Simulation summary

Ca2CuZn2As3 (space group P63/mmc) by DD-r²SCANH with spin-orbit coupling -> theoretical band gap 0.7 eV